{"compound": "Ga₂FeF₉", "space_group": "#165", "method": "r2SCAN+rVV10", "compression modulus [GPa]": 45}
{"compound": "Pb2HfF8", "space_group": "C2/m", "system": "(100) surface", "method": "DFT (r2SCAN)", "surface energy per unit area [J m-2]": 0.24}
{"compound": "(11-22) La₅Ge₃N surface", "space_group": "#193", "method": "r2SCAN+rVV10", "electron work function [eV]": 2.85}
{"compound": "Ga₃Pd₂Sr", "space_group": "#191", "method": "DFT (r2SCAN)", "compression modulus [GPa]": 94}
{"compound": "VCu₁₆Sr₇O₂₄", "space_group": "#1", "method": "r2SCAN+U", "V/N [Å3/atom]": 12.9}
{"compound": "C49 TiSi₂", "method": "DFT (r2SCAN)", "shear elastic modulus [GPa]": 115, "elastic modulus [GPa]": 270, "experimental value": "TiSi2 (C49, Cmcm): Young's modulus 142 GPa (film, wafer curvature); TiSi2 (Fddd): shear modulus 115 GPa"}
{"compound": "WAl₃₁O₄₈", "space_group": "#146", "method": "hybrid DFT (HSE06)", "calculated band-gap energy [eV]": 3.72}
{"compound": "Ni3B", "space_group": "Pnma", "system": "(001) surface, no spin", "method": "DFT (PBEsol)", "surface energy per unit area [J m-2]": 2.69}
{"compound": "YEu", "space_group": "#160", "method": "DFT (r2SCAN)", "shear elastic modulus [GPa]": 18, "elastic modulus [GPa]": 43}
{"compound": "VNi", "space_group": "P4/mmm", "system": "(001) surface, no spin", "method": "DFT (r2SCAN)", "surface energy per unit area [J m-2]": 2.97}
{"compound": "TaGa₃Sr₃Si₂O₁₄", "space_group": "#150", "system": "point defect Cuᵢ", "method": "the study of a defect (r2SCAN, against HSE06's band edges)", "ΔHf of the defect at EF = E_VBM + Eg/2 in its most favorable growth limit [eV]": 2.00, "E_f(Cu_i) at EF = E_VBM + Eg/2 with μ_Cu at its elemental value [eV]": 2.00}
{"compound": "Nb3AlC2", "space_group": "P63/mmc", "method": "DFT (PBEsol)", "calculated band-gap energy [eV]": 0.00}
{"compound": "zinc-blende GaP", "space_group": "F-43m", "system": "(320) surface", "method": "r2SCAN+rVV10", "surface energy per unit area [J m-2]": 1.31, "experimental value": "GaP (F-43m): surface energy 2.6 J/m² (single crystal, (100) face, indentation bend fracture)"}
{"compound": "LiIn2S3Br", "space_group": "R-3m", "method": "hybrid DFT (HSE06)", "calculated band-gap energy [eV]": 2.71}
{"compound": "(0001) La₂O surface", "space_group": "#166", "method": "DFT (r2SCAN)", "surface energy per unit area [J m-2]": 0.62}
{"compound": "InHg₁₇Mg₁₈S₃₆", "space_group": "#5", "method": "r2SCANh", "magnetization M [μ_B/atom]": 0.00}